First-principles data

1. Ca4PdZn (space group P4/mmm): PET-OMat-S (machine-learned potential) B_0 26 GPa